1. LiScO2 (R-3m): r²SCAN magnetization M 0.00 Bohr magnetons per atom
2. tetragonal Sr5Bi2O2 (P4/mmm): r2SCAN+rVV10 magnetization M 0.00 Bohr magnetons per atom